Simulation summary

Formula & Space group & Theory & Remark & Lowest Γ-point phonon frequency excluding acoustic modes (imaginary reported as negative) [cm^-1] \\
\hline
C15 HfW$_{2}$ & - & DFT-PBEsol & - & 131.6 \\
BaZrP$_{2}$ & R$\bar{3}$m, No. 166 & DFT-PBEsol & - & 102.5 \\
C4H11NO2Te & Pmn21 & PET-OMAD-S+D3(BJ) (machine-learned potential) & doubtful: it relaxed to a cell whose proportions differ from the given one's by over 8% & 38.05 \\
V$_{3}$Co$_{2}$ & C2/c, No. 15 & DFT-PBEsol & - & 13.57 \\